Relaxed structures from a DFT study of these cases, among others:
- the reaction HCl(g) → HCl(surface, split or whole) on a rearranged form of hydroxylated tetragonal SrTiO3(001), SrO-ended, with OH that bridge two Sr and lattice OH, after adsorbing 0.8 HCl per nm²
- the removal of one surface atom as H2O(g) on a rearranged form of hydroxylated tetragonal SrTiO3(001), SrO-ended, with OH that bridge two Sr and lattice OH, after adsorbing 0.8 HCl per nm²
- the reaction HCl(g) → HCl(surface, split or whole) on a rearranged form of hydroxylated tetragonal SrTiO3(001), SrO-ended, with OH that bridge two Sr and lattice OH, after adsorbing 1.7 HCl per nm²
- the removal of one surface atom as H2O(g) on a rearranged form of hydroxylated tetragonal SrTiO3(001), SrO-ended, with OH that bridge two Sr and lattice OH, after adsorbing 1.7 HCl per nm²
- the reaction HCl(g) → HCl(surface, split or whole) on a rearranged form of hydroxylated tetragonal SrTiO3(001), SrO-ended, with OH that bridge two Sr and lattice OH, after adsorbing 3.3 HCl per nm²
- the removal of one surface atom as SrCl2(g) on a rearranged form of hydroxylated tetragonal SrTiO3(001), SrO-ended, with OH that bridge two Sr and lattice OH, after adsorbing 3.3 HCl per nm²
- the removal of one surface atom as H2O(g) on a rearranged form of hydroxylated tetragonal SrTiO3(001), SrO-ended, with OH that bridge two Sr and lattice OH, after adsorbing 3.3 HCl per nm²
- the reaction HCl(g) → HCl(surface, split or whole) on a rearranged form of hydroxylated tetragonal SrTiO3(001), SrO-ended, with OH that bridge two Sr and lattice OH, after adsorbing 5.0 HCl per nm²

They can include metastable forms and reference structures, such as a clean host or a free molecule. Learned potentials proposed many of the starting structures, and made any amorphous part.

The starting surface (16 H, 64 O, 24 Sr and 16 Ti atoms), relaxed in r2SCAN+rVV10 with the first 52 atoms held:
120
Lattice="11.0046 0 0 0 11.0046 0 0 0 32" pbc="T T F"
H 7.202 3.811 2.001
H 1.052 4.454 2.002
H 1.699 9.312 2
H 6.559 9.95 2.001
O 7.132 3.881 2.954
O 1.125 4.382 2.954
O 1.627 9.383 2.953
O 6.628 9.88 2.954
H 2.567 8.441 3.75
H 5.689 10.823 3.749
H 8.071 2.937 3.75
H 0.185 5.322 3.752
O 5.189 0.32 4.47
O 8.568 2.433 4.471
O 10.689 5.822 4.472
O 3.065 7.939 4.47
Sr 2.659 0.046 4.571
O 10.838 0.168 4.592
O 2.918 2.586 4.591
Sr 0.096 2.71 4.569
Sr 5.461 2.849 4.569
Sr 2.797 5.41 4.571
Sr 8.16 5.549 4.572
O 5.336 5.67 4.591
O 8.421 8.091 4.593
Sr 5.598 8.211 4.57
Sr 10.963 8.352 4.569
Sr 8.299 10.91 4.571
O 6.912 4.096 6.231
O 1.341 4.164 6.23
O 1.41 9.598 6.231
O 6.843 9.667 6.232
Ti 10.989 0.018 6.427
O 6.875 1.38 6.446
Ti 2.769 2.735 6.428
O 9.629 4.127 6.438
Ti 5.487 5.519 6.428
O 1.373 6.882 6.445
Ti 8.273 8.237 6.431
O 4.128 9.629 6.438
Ti 5.491 0.014 6.511
O 1.373 1.379 6.488
Ti 8.268 2.739 6.513
O 4.128 4.127 6.488
Ti 10.993 5.516 6.512
O 6.875 6.882 6.488
Ti 2.765 8.243 6.513
O 9.63 9.63 6.49
O 4.135 1.363 6.721
O 9.615 1.387 6.721
O 4.112 6.889 6.72
O 9.636 6.866 6.723
Sr 8.223 0.02 8.437
Sr 5.532 2.734 8.435
Sr 10.985 2.781 8.435
O 8.11 2.901 8.389
O 0.144 5.355 8.388
Sr 2.721 5.522 8.436
Sr 8.272 5.475 8.438
Sr 0.03 8.238 8.437
Sr 5.482 8.284 8.435
O 2.608 8.403 8.389
O 5.645 10.858 8.388
Sr 2.77 10.978 8.437
O 2.588 2.912 8.479
O 5.664 5.345 8.478
O 8.09 8.415 8.48
O 0.163 10.847 8.479
O 4.119 1.386 10.153
O 9.641 1.371 10.153
O 4.138 6.872 10.153
O 9.622 6.888 10.152
Ti 10.996 0.009 10.328
Ti 2.756 2.748 10.329
Ti 5.494 5.511 10.328
Ti 8.258 8.25 10.33
O 6.88 1.375 10.353
O 9.629 4.129 10.363
O 1.378 6.877 10.352
O 4.126 9.631 10.363
Ti 5.48 0.025 10.483
O 1.378 1.374 10.473
Ti 8.273 2.732 10.484
O 4.127 4.129 10.462
Ti 10.982 5.528 10.483
O 6.881 6.877 10.471
Ti 2.77 8.235 10.484
O 9.628 9.631 10.463
O 1.393 4.107 10.642
O 6.86 4.145 10.641
O 1.357 9.647 10.641
O 6.895 9.61 10.642
Sr 8.178 0.013 12.309
O 5.328 0.184 12.283
O 8.428 2.57 12.283
Sr 5.575 2.741 12.308
Sr 10.984 2.819 12.303
Sr 8.271 5.438 12.304
Sr 2.676 5.515 12.308
O 10.831 5.688 12.283
O 2.925 8.072 12.284
Sr 0.072 8.245 12.309
Sr 5.481 8.322 12.304
Sr 2.769 10.941 12.303
O 10.689 0.307 12.435
O 3.067 2.448 12.435
O 5.187 5.809 12.434
O 8.568 7.949 12.435
H 2.569 2.932 13.16
H 5.683 5.324 13.16
H 8.071 8.433 13.16
H 0.181 10.827 13.16
O 1.59 3.897 13.933
O 6.661 4.358 13.933
O 7.093 9.399 13.933
O 1.159 9.86 13.934
H 1.621 3.865 14.89
H 6.63 4.391 14.89
H 7.122 9.365 14.89
H 1.128 9.893 14.891

The starting surface (16 H, 64 O, 24 Sr and 16 Ti atoms), relaxed in r2SCAN+rVV10 with the first 52 atoms held:
120
Lattice="11.0046 0 0 0 11.0046 0 0 0 32" pbc="T T F"
H 7.202 3.811 2.001
H 1.052 4.454 2.002
H 1.699 9.312 2
H 6.559 9.95 2.001
O 7.132 3.881 2.954
O 1.125 4.382 2.954
O 1.627 9.383 2.953
O 6.628 9.88 2.954
H 2.567 8.441 3.75
H 5.689 10.823 3.749
H 8.071 2.937 3.75
H 0.185 5.322 3.752
O 5.189 0.32 4.47
O 8.568 2.433 4.471
O 10.689 5.822 4.472
O 3.065 7.939 4.47
Sr 2.659 0.046 4.571
O 10.838 0.168 4.592
O 2.918 2.586 4.591
Sr 0.096 2.71 4.569
Sr 5.461 2.849 4.569
Sr 2.797 5.41 4.571
Sr 8.16 5.549 4.572
O 5.336 5.67 4.591
O 8.421 8.091 4.593
Sr 5.598 8.211 4.57
Sr 10.963 8.352 4.569
Sr 8.299 10.91 4.571
O 6.912 4.096 6.231
O 1.341 4.164 6.23
O 1.41 9.598 6.231
O 6.843 9.667 6.232
Ti 10.989 0.018 6.427
O 6.875 1.38 6.446
Ti 2.769 2.735 6.428
O 9.629 4.127 6.438
Ti 5.487 5.519 6.428
O 1.373 6.882 6.445
Ti 8.273 8.237 6.431
O 4.128 9.629 6.438
Ti 5.491 0.014 6.511
O 1.373 1.379 6.488
Ti 8.268 2.739 6.513
O 4.128 4.127 6.488
Ti 10.993 5.516 6.512
O 6.875 6.882 6.488
Ti 2.765 8.243 6.513
O 9.63 9.63 6.49
O 4.135 1.363 6.721
O 9.615 1.387 6.721
O 4.112 6.889 6.72
O 9.636 6.866 6.723
Sr 2.7 0.038 8.432
Sr 0.052 2.714 8.431
Sr 5.466 2.803 8.431
O 2.594 2.91 8.431
O 8.103 2.907 8.432
O 0.149 5.349 8.432
O 5.658 5.348 8.431
Sr 2.788 5.451 8.431
Sr 8.201 5.54 8.433
Sr 5.554 8.216 8.431
Sr 10.97 8.307 8.432
O 2.602 8.41 8.432
O 8.095 8.413 8.432
O 0.157 10.851 8.432
O 5.651 10.852 8.432
Sr 8.29 10.954 8.432
O 4.138 1.366 10.142
O 9.617 1.39 10.143
O 4.114 6.892 10.142
O 9.64 6.869 10.142
Ti 5.49 0.013 10.349
Ti 8.268 2.739 10.35
Ti 10.992 5.516 10.349
Ti 2.766 8.241 10.35
Ti 10.99 0.016 10.435
O 1.375 1.378 10.373
O 6.877 1.378 10.421
Ti 2.769 2.736 10.435
O 4.125 4.13 10.372
O 9.627 4.13 10.428
Ti 5.488 5.518 10.436
O 1.375 6.88 10.421
O 6.877 6.88 10.373
Ti 8.271 8.238 10.435
O 4.125 9.632 10.428
O 9.628 9.632 10.372
O 6.91 4.095 10.631
O 1.34 4.163 10.632
O 1.408 9.598 10.631
O 6.843 9.665 10.632
Sr 2.658 0.045 12.293
O 10.837 0.168 12.272
O 2.918 2.588 12.272
Sr 0.093 2.709 12.293
Sr 5.46 2.847 12.294
Sr 2.793 5.408 12.294
Sr 8.16 5.547 12.294
O 5.335 5.67 12.272
O 8.42 8.089 12.272
Sr 5.596 8.211 12.294
Sr 10.963 8.35 12.294
Sr 8.296 10.91 12.294
O 5.188 0.32 12.393
O 8.566 2.435 12.393
O 10.691 5.822 12.393
O 3.064 7.937 12.393
H 8.068 2.937 13.115
H 0.184 5.32 13.114
H 2.566 8.439 13.115
H 5.686 10.822 13.114
O 7.129 3.88 13.912
O 1.123 4.377 13.912
O 1.628 9.383 13.912
O 6.626 9.878 13.912
H 7.195 3.812 14.865
H 1.051 4.445 14.864
H 1.695 9.313 14.865
H 6.556 9.948 14.865

The surface at one coverage (1 Cl, 17 H, 64 O, 24 Sr and 16 Ti atoms), relaxed in r2SCAN+rVV10 with the first 52 atoms held:
122
Lattice="11.0046 0 0 0 11.0046 0 0 0 32" pbc="T T F"
H 7.202 3.811 2.001
H 1.052 4.454 2.002
H 1.699 9.312 2
H 6.559 9.95 2.001
O 7.132 3.881 2.954
O 1.125 4.382 2.954
O 1.627 9.383 2.953
O 6.628 9.88 2.954
H 2.567 8.441 3.75
H 5.689 10.823 3.749
H 8.071 2.937 3.75
H 0.185 5.322 3.752
O 5.189 0.32 4.47
O 8.568 2.433 4.471
O 10.689 5.822 4.472
O 3.065 7.939 4.47
Sr 2.659 0.046 4.571
O 10.838 0.168 4.592
O 2.918 2.586 4.591
Sr 0.096 2.71 4.569
Sr 5.461 2.849 4.569
Sr 2.797 5.41 4.571
Sr 8.16 5.549 4.572
O 5.336 5.67 4.591
O 8.421 8.091 4.593
Sr 5.598 8.211 4.57
Sr 10.963 8.352 4.569
Sr 8.299 10.91 4.571
O 6.912 4.096 6.231
O 1.341 4.164 6.23
O 1.41 9.598 6.231
O 6.843 9.667 6.232
Ti 10.989 0.018 6.427
O 6.875 1.38 6.446
Ti 2.769 2.735 6.428
O 9.629 4.127 6.438
Ti 5.487 5.519 6.428
O 1.373 6.882 6.445
Ti 8.273 8.237 6.431
O 4.128 9.629 6.438
Ti 5.491 0.014 6.511
O 1.373 1.379 6.488
Ti 8.268 2.739 6.513
O 4.128 4.127 6.488
Ti 10.993 5.516 6.512
O 6.875 6.882 6.488
Ti 2.765 8.243 6.513
O 9.63 9.63 6.49
O 4.135 1.363 6.721
O 9.615 1.387 6.721
O 4.112 6.889 6.72
O 9.636 6.866 6.723
Sr 8.23 0.021 8.437
Sr 5.534 2.742 8.432
Sr 10.987 2.777 8.439
O 8.126 2.913 8.381
O 0.132 5.354 8.388
Sr 2.723 5.516 8.444
Sr 8.271 5.476 8.443
Sr 0.026 8.229 8.436
Sr 5.474 8.28 8.439
O 2.615 8.419 8.393
O 5.637 10.841 8.386
Sr 2.776 10.979 8.444
O 2.585 2.907 8.479
O 5.659 5.353 8.476
O 8.094 8.416 8.482
O 0.164 10.836 8.492
O 4.122 1.384 10.14
O 9.65 1.368 10.175
O 4.137 6.885 10.162
O 9.611 6.894 10.189
O 6.9 1.383 10.278
Ti 2.761 2.733 10.334
Ti 5.487 5.507 10.328
O 1.359 6.879 10.318
Ti 8.242 8.257 10.326
Ti 0.013 11.003 10.336
O 4.123 4.132 10.448
O 9.629 4.128 10.358
O 4.125 9.64 10.439
Ti 5.496 0.038 10.47
O 1.373 1.378 10.476
Ti 8.274 2.724 10.472
Ti 10.987 5.511 10.476
O 6.875 6.88 10.473
Ti 2.752 8.23 10.495
O 9.628 9.629 10.488
O 1.392 4.107 10.64
O 6.86 4.153 10.628
O 6.891 9.609 10.64
O 1.36 9.656 10.675
Sr 8.16 0.029 12.31
O 5.458 0.286 12.251
O 8.4 2.57 12.276
Sr 5.597 2.784 12.328
Sr 10.974 2.816 12.307
Sr 8.278 5.442 12.295
Sr 2.654 5.495 12.335
O 10.838 5.677 12.28
O 2.845 8.016 12.281
Sr 0.027 8.198 12.278
Sr 5.428 8.291 12.304
O 3.09 2.438 12.425
O 5.169 5.79 12.435
Sr 2.879 10.917 12.407
O 10.694 0.306 12.472
O 8.51 7.971 12.477
H 2.576 2.905 13.152
H 5.686 5.342 13.171
H 8.005 8.472 13.163
H 0.094 10.879 13.25
O 1.588 3.852 13.923
O 6.689 4.413 13.94
O 6.989 9.525 14.05
O 4.37 9.861 14.286
H 5.363 9.915 14.407
Cl 1.105 9.686 14.595
H 1.604 3.804 14.88
H 6.679 4.42 14.898
H 7.353 9.302 14.911
H 3.956 9.45 15.05

The surface at one coverage (2 Cl, 18 H, 64 O, 24 Sr and 16 Ti atoms), relaxed in r2SCAN+rVV10 with the first 52 atoms held:
124
Lattice="11.0046 0 0 0 11.0046 0 0 0 32" pbc="T T F"
H 7.202 3.811 2.001
H 1.052 4.454 2.002
H 1.699 9.312 2
H 6.559 9.95 2.001
O 7.132 3.881 2.954
O 1.125 4.382 2.954
O 1.627 9.383 2.953
O 6.628 9.88 2.954
H 2.567 8.441 3.75
H 5.689 10.823 3.749
H 8.071 2.937 3.75
H 0.185 5.322 3.752
O 5.189 0.32 4.47
O 8.568 2.433 4.471
O 10.689 5.822 4.472
O 3.065 7.939 4.47
Sr 2.659 0.046 4.571
O 10.838 0.168 4.592
O 2.918 2.586 4.591
Sr 0.096 2.71 4.569
Sr 5.461 2.849 4.569
Sr 2.797 5.41 4.571
Sr 8.16 5.549 4.572
O 5.336 5.67 4.591
O 8.421 8.091 4.593
Sr 5.598 8.211 4.57
Sr 10.963 8.352 4.569
Sr 8.299 10.91 4.571
O 6.912 4.096 6.231
O 1.341 4.164 6.23
O 1.41 9.598 6.231
O 6.843 9.667 6.232
Ti 10.989 0.018 6.427
O 6.875 1.38 6.446
Ti 2.769 2.735 6.428
O 9.629 4.127 6.438
Ti 5.487 5.519 6.428
O 1.373 6.882 6.445
Ti 8.273 8.237 6.431
O 4.128 9.629 6.438
Ti 5.491 0.014 6.511
O 1.373 1.379 6.488
Ti 8.268 2.739 6.513
O 4.128 4.127 6.488
Ti 10.993 5.516 6.512
O 6.875 6.882 6.488
Ti 2.765 8.243 6.513
O 9.63 9.63 6.49
O 4.135 1.363 6.721
O 9.615 1.387 6.721
O 4.112 6.889 6.72
O 9.636 6.866 6.723
Sr 8.23 0.015 8.444
Sr 5.526 2.734 8.43
Sr 10.979 2.772 8.444
O 8.131 2.927 8.385
O 0.126 5.339 8.386
Sr 2.728 5.518 8.444
Sr 0.025 8.237 8.431
Sr 5.476 8.275 8.444
O 2.629 8.429 8.385
O 5.628 10.843 8.386
Sr 2.775 10.979 8.45
O 2.594 2.911 8.482
O 5.659 5.342 8.487
Sr 8.277 5.476 8.451
O 8.096 8.414 8.482
O 0.158 10.845 8.488
O 4.106 1.383 10.18
O 9.639 1.371 10.183
O 4.136 6.873 10.182
O 9.609 6.885 10.179
O 6.872 1.398 10.252
Ti 2.741 2.738 10.331
Ti 5.509 5.495 10.334
O 1.37 6.9 10.252
Ti 8.244 8.24 10.332
Ti 0.007 10.998 10.334
O 9.64 4.129 10.426
O 4.138 9.631 10.426
Ti 5.5 0.023 10.462
O 1.359 1.395 10.468
Ti 8.259 2.721 10.48
O 4.136 4.121 10.48
Ti 11.002 5.526 10.463
O 6.861 6.897 10.467
Ti 2.757 8.223 10.48
O 9.639 9.623 10.48
O 1.402 4.119 10.637
O 6.904 9.621 10.637
O 6.876 4.175 10.66
O 1.373 9.677 10.66
O 5.457 0.265 12.248
O 10.959 5.768 12.248
Sr 8.146 0.016 12.337
O 8.326 2.525 12.271
Sr 5.55 2.735 12.285
Sr 10.933 2.796 12.31
Sr 2.644 5.518 12.337
O 2.824 8.027 12.271
Sr 0.048 8.238 12.286
Sr 5.431 8.299 12.31
Sr 8.385 5.405 12.403
Sr 2.883 10.909 12.403
O 10.685 0.296 12.468
O 3.025 2.453 12.466
O 5.183 5.798 12.467
O 8.527 7.955 12.466
H 2.515 2.944 13.156
H 8.018 8.446 13.156
H 5.6 5.39 13.252
H 0.098 10.893 13.253
O 1.493 3.987 14.039
O 6.996 9.489 14.039
O 9.867 4.341 14.282
O 4.365 9.844 14.282
H 10.853 4.412 14.414
H 5.351 9.915 14.415
Cl 6.626 4.237 14.597
Cl 1.125 9.739 14.598
H 1.832 3.748 14.906
H 7.335 9.25 14.905
H 9.448 3.958 15.058
H 3.945 9.46 15.058

The surface at one coverage (4 Cl, 20 H, 64 O, 24 Sr and 16 Ti atoms), relaxed in r2SCAN+rVV10 with the first 52 atoms held:
128
Lattice="11.0046 0 0 0 11.0046 0 0 0 32" pbc="T T F"
H 7.202 3.811 2.001
H 1.052 4.454 2.002
H 1.699 9.312 2
H 6.559 9.95 2.001
O 7.132 3.881 2.954
O 1.125 4.382 2.954
O 1.627 9.383 2.953
O 6.628 9.88 2.954
H 2.567 8.441 3.75
H 5.689 10.823 3.749
H 8.071 2.937 3.75
H 0.185 5.322 3.752
O 5.189 0.32 4.47
O 8.568 2.433 4.471
O 10.689 5.822 4.472
O 3.065 7.939 4.47
Sr 2.659 0.046 4.571
O 10.838 0.168 4.592
O 2.918 2.586 4.591
Sr 0.096 2.71 4.569
Sr 5.461 2.849 4.569
Sr 2.797 5.41 4.571
Sr 8.16 5.549 4.572
O 5.336 5.67 4.591
O 8.421 8.091 4.593
Sr 5.598 8.211 4.57
Sr 10.963 8.352 4.569
Sr 8.299 10.91 4.571
O 6.912 4.096 6.231
O 1.341 4.164 6.23
O 1.41 9.598 6.231
O 6.843 9.667 6.232
Ti 10.989 0.018 6.427
O 6.875 1.38 6.446
Ti 2.769 2.735 6.428
O 9.629 4.127 6.438
Ti 5.487 5.519 6.428
O 1.373 6.882 6.445
Ti 8.273 8.237 6.431
O 4.128 9.629 6.438
Ti 5.491 0.014 6.511
O 1.373 1.379 6.488
Ti 8.268 2.739 6.513
O 4.128 4.127 6.488
Ti 10.993 5.516 6.512
O 6.875 6.882 6.488
Ti 2.765 8.243 6.513
O 9.63 9.63 6.49
O 4.135 1.363 6.721
O 9.615 1.387 6.721
O 4.112 6.889 6.72
O 9.636 6.866 6.723
Sr 8.221 0.025 8.443
Sr 5.533 2.727 8.441
Sr 10.971 2.776 8.448
O 8.128 2.907 8.387
O 0.125 5.35 8.387
Sr 2.719 5.528 8.443
Sr 8.287 5.477 8.448
Sr 0.031 8.231 8.442
Sr 5.468 8.279 8.448
O 2.627 8.41 8.387
O 5.627 10.853 8.387
Sr 2.786 10.981 8.448
O 2.564 2.892 8.481
O 5.69 5.367 8.482
O 8.066 8.394 8.483
O 0.188 10.869 8.482
O 4.101 1.385 10.201
O 9.647 1.363 10.201
O 4.145 6.865 10.202
O 9.604 6.887 10.201
O 6.874 1.382 10.297
Ti 2.736 2.756 10.321
Ti 5.515 5.498 10.321
O 1.372 6.884 10.295
Ti 8.238 8.259 10.322
Ti 0.012 11 10.321
O 4.133 4.125 10.391
O 9.634 4.124 10.396
O 4.132 9.627 10.397
O 9.635 9.627 10.392
Ti 5.486 0.009 10.488
O 1.371 1.384 10.533
Ti 8.272 2.746 10.488
Ti 10.988 5.512 10.487
O 6.874 6.885 10.533
Ti 2.77 8.249 10.489
O 1.384 4.106 10.643
O 6.88 4.162 10.644
O 6.886 9.609 10.645
O 1.378 9.664 10.645
Sr 8.188 0.052 12.263
O 5.401 0.213 12.276
O 8.354 2.543 12.277
Sr 5.566 2.708 12.257
Sr 2.687 5.553 12.261
O 10.905 5.715 12.276
O 2.851 8.045 12.277
Sr 0.064 8.21 12.258
O 10.676 0.183 12.445
O 3.08 2.575 12.441
Sr 10.946 2.763 12.419
Sr 8.319 5.499 12.415
O 5.174 5.681 12.446
O 8.583 8.075 12.442
Sr 5.442 8.263 12.42
Sr 2.815 11.001 12.416
H 2.716 2.958 13.255
H 5.539 5.303 13.262
H 8.218 8.459 13.255
H 0.036 10.806 13.26
O 9.621 4.121 14.314
O 4.117 9.622 14.314
O 1.395 1.362 14.397
O 6.898 6.859 14.397
Cl 6.495 3.916 14.717
Cl 1.752 4.312 14.704
Cl 0.992 9.425 14.715
Cl 7.252 9.811 14.704
H 8.886 3.791 14.856
H 10.334 4.451 14.883
H 3.381 9.295 14.856
H 4.829 9.955 14.882
H 1.144 0.609 14.962
H 1.636 2.123 14.956
H 6.649 6.106 14.963
H 7.14 7.62 14.956

A gas (2 Cl and 1 Sr atoms), relaxed in r2SCAN+rVV10:
3
pbc="F F F"
Sr -0.004 -0.144 -0.592
Cl 2.434 0.079 0.278
Cl -2.43 0.065 0.314

The surface at one coverage (6 Cl, 22 H, 64 O, 24 Sr and 16 Ti atoms), relaxed in r2SCAN+rVV10 with the first 52 atoms held:
132
Lattice="11.0046 0 0 0 11.0046 0 0 0 32" pbc="T T F"
H 7.202 3.811 2.001
H 1.052 4.454 2.002
H 1.699 9.312 2
H 6.559 9.95 2.001
O 7.132 3.881 2.954
O 1.125 4.382 2.954
O 1.627 9.383 2.953
O 6.628 9.88 2.954
H 2.567 8.441 3.75
H 5.689 10.823 3.749
H 8.071 2.937 3.75
H 0.185 5.322 3.752
O 5.189 0.32 4.47
O 8.568 2.433 4.471
O 10.689 5.822 4.472
O 3.065 7.939 4.47
Sr 2.659 0.046 4.571
O 10.838 0.168 4.592
O 2.918 2.586 4.591
Sr 0.096 2.71 4.569
Sr 5.461 2.849 4.569
Sr 2.797 5.41 4.571
Sr 8.16 5.549 4.572
O 5.336 5.67 4.591
O 8.421 8.091 4.593
Sr 5.598 8.211 4.57
Sr 10.963 8.352 4.569
Sr 8.299 10.91 4.571
O 6.912 4.096 6.231
O 1.341 4.164 6.23
O 1.41 9.598 6.231
O 6.843 9.667 6.232
Ti 10.989 0.018 6.427
O 6.875 1.38 6.446
Ti 2.769 2.735 6.428
O 9.629 4.127 6.438
Ti 5.487 5.519 6.428
O 1.373 6.882 6.445
Ti 8.273 8.237 6.431
O 4.128 9.629 6.438
Ti 5.491 0.014 6.511
O 1.373 1.379 6.488
Ti 8.268 2.739 6.513
O 4.128 4.127 6.488
Ti 10.993 5.516 6.512
O 6.875 6.882 6.488
Ti 2.765 8.243 6.513
O 9.63 9.63 6.49
O 4.135 1.363 6.721
O 9.615 1.387 6.721
O 4.112 6.889 6.72
O 9.636 6.866 6.723
Sr 8.252 0.031 8.447
O 8.096 2.898 8.389
O 0.131 5.361 8.387
Sr 2.75 5.533 8.447
O 2.595 8.401 8.389
O 5.633 10.865 8.387
Sr 2.778 10.986 8.449
Sr 5.549 2.729 8.477
Sr 10.976 2.776 8.457
O 2.576 2.889 8.469
O 5.66 5.349 8.5
Sr 8.279 5.482 8.45
Sr 0.047 8.232 8.478
Sr 5.473 8.279 8.456
O 8.078 8.392 8.47
O 0.159 10.852 8.501
O 9.676 1.423 10.183
O 4.173 6.925 10.183
O 6.934 1.3 10.345
O 4.151 1.455 10.256
Ti 2.755 2.764 10.269
O 9.531 4.192 10.327
O 1.432 6.803 10.345
O 9.653 6.957 10.256
Ti 8.257 8.266 10.27
O 4.028 9.695 10.327
Ti 5.555 5.478 10.375
Ti 0.053 10.981 10.375
O 1.462 1.288 10.52
Ti 8.303 2.705 10.456
O 4.005 4.183 10.461
Ti 11 5.483 10.475
O 6.965 6.79 10.52
Ti 2.8 8.207 10.456
O 9.508 9.685 10.461
Ti 5.498 10.985 10.475
O 1.3 4.007 10.635
O 6.802 9.509 10.635
O 6.751 4.055 10.675
O 1.249 9.557 10.675
O 5.374 0.104 12.251
Sr 8.214 0.051 12.312
O 8.372 2.629 12.277
Sr 2.711 5.553 12.312
O 10.877 5.606 12.251
O 2.87 8.131 12.277
O 10.685 0.294 12.392
Sr 8.336 5.309 12.397
O 5.182 5.796 12.392
Sr 2.833 10.811 12.397
Sr 5.777 2.55 12.541
Sr 10.887 2.817 12.54
Sr 0.276 8.053 12.542
Sr 5.385 8.319 12.541
Cl 2.883 2.679 13.165
H 5.549 5.392 13.204
Cl 8.386 8.181 13.164
H 0.047 10.895 13.205
O 9.785 4.451 14.369
O 4.283 9.953 14.369
Cl 6.553 4.437 14.655
H 10.531 5.008 14.661
Cl 1.051 9.94 14.656
H 5.029 10.511 14.662
Cl 6.929 0.785 14.822
Cl 1.427 6.287 14.822
O 0.103 1.909 14.919
O 5.606 7.411 14.919
H 0.43 1.012 15.096
H 9.397 4.004 15.15
H 5.933 6.513 15.096
H 3.895 9.506 15.15
H 10.441 2.099 15.601
H 4.939 7.601 15.602
H 8.181 2.174 15.856
H 2.679 7.676 15.856
O 8.883 2.705 16.294
O 3.381 8.207 16.293
H 8.503 3 17.125
H 3.001 8.501 17.125

The surface at one coverage (6 Cl, 22 H, 64 O, 24 Sr and 16 Ti atoms), relaxed in r2SCAN+rVV10 with the first 52 atoms held:
132
Lattice="11.0046 0 0 0 11.0046 0 0 0 32" pbc="T T F"
H 7.202 3.811 2.001
H 1.052 4.454 2.002
H 1.699 9.312 2
H 6.559 9.95 2.001
O 7.132 3.881 2.954
O 1.125 4.382 2.954
O 1.627 9.383 2.953
O 6.628 9.88 2.954
H 2.567 8.441 3.75
H 5.689 10.823 3.749
H 8.071 2.937 3.75
H 0.185 5.322 3.752
O 5.189 0.32 4.47
O 8.568 2.433 4.471
O 10.689 5.822 4.472
O 3.065 7.939 4.47
Sr 2.659 0.046 4.571
O 10.838 0.168 4.592
O 2.918 2.586 4.591
Sr 0.096 2.71 4.569
Sr 5.461 2.849 4.569
Sr 2.797 5.41 4.571
Sr 8.16 5.549 4.572
O 5.336 5.67 4.591
O 8.421 8.091 4.593
Sr 5.598 8.211 4.57
Sr 10.963 8.352 4.569
Sr 8.299 10.91 4.571
O 6.912 4.096 6.231
O 1.341 4.164 6.23
O 1.41 9.598 6.231
O 6.843 9.667 6.232
Ti 10.989 0.018 6.427
O 6.875 1.38 6.446
Ti 2.769 2.735 6.428
O 9.629 4.127 6.438
Ti 5.487 5.519 6.428
O 1.373 6.882 6.445
Ti 8.273 8.237 6.431
O 4.128 9.629 6.438
Ti 5.491 0.014 6.511
O 1.373 1.379 6.488
Ti 8.268 2.739 6.513
O 4.128 4.127 6.488
Ti 10.993 5.516 6.512
O 6.875 6.882 6.488
Ti 2.765 8.243 6.513
O 9.63 9.63 6.49
O 4.135 1.363 6.721
O 9.615 1.387 6.721
O 4.112 6.889 6.72
O 9.636 6.866 6.723
O 8.16 2.852 8.439
O 0.097 5.365 8.393
O 5.638 5.388 8.45
Sr 2.704 5.542 8.438
Sr 8.3 5.513 8.444
O 2.656 8.372 8.386
O 5.616 10.872 8.424
Sr 2.741 10.962 8.445
Sr 8.274 10.992 8.446
Sr 0.001 2.779 8.492
Sr 5.497 2.76 8.478
O 2.614 2.885 8.456
Sr 0.054 8.22 8.485
Sr 5.454 8.237 8.485
O 8.092 8.389 8.459
O 0.086 10.925 8.478
Ti 0.029 0 10.342
O 4.13 1.389 10.282
Ti 2.731 2.758 10.309
Ti 5.528 5.531 10.305
O 4.093 6.841 10.262
O 9.624 6.9 10.268
Ti 8.233 8.252 10.317
O 1.404 1.345 10.395
O 6.869 1.365 10.366
O 9.587 1.354 10.38
Ti 8.276 2.765 10.384
O 4.129 4.126 10.393
O 9.572 4.154 10.392
O 6.918 6.833 10.383
O 1.376 6.862 10.354
O 9.608 9.641 10.389
O 4.076 9.686 10.383
Ti 5.53 10.952 10.365
O 1.384 4.133 10.528
O 6.853 4.099 10.49
O 1.36 9.613 10.46
O 6.883 9.66 10.514
Ti 0.022 5.481 10.557
Ti 2.797 8.26 10.573
Sr 2.841 5.48 12.132
Sr 2.739 0.075 12.198
H 0.041 3.008 12.187
Sr 8.205 5.514 12.217
Sr 8.247 10.959 12.222
Sr 5.485 2.777 12.316
Sr 11 8.241 12.268
O 5.468 0.214 12.405
O 2.965 2.712 12.408
O 8.033 2.789 12.419
O 5.454 5.434 12.395
O 10.934 5.68 12.383
O 2.643 8.165 12.402
O 8.478 8.216 12.401
O 0.079 10.765 12.429
H 2.129 2.732 12.901
H 5.502 6.27 12.888
H 5.482 10.404 12.94
H 7.681 8.229 12.961
O 0.254 2.937 13.133
H 10.85 0.223 13.247
H 8.581 2.566 13.187
H 10.729 2.197 13.5
Cl 5.801 8.41 13.907
Cl 9.351 1.067 14.69
O 5.629 3.266 14.807
Sr 0.05 4.895 14.767
Sr 3.101 8.277 14.887
Cl 2.622 0.064 15.041
Cl 2.95 5.293 15.023
H 6.442 3.742 15.053
H 4.903 3.834 15.102
Cl 8.257 5.099 15.067
Cl 0.28 7.768 15.158
H 10.943 2.076 15.92
H 1.454 2.248 15.961
O 0.632 2.75 16.045
H 5.61 7.776 16.233
O 4.79 7.709 16.747
H 4.866 6.901 17.261
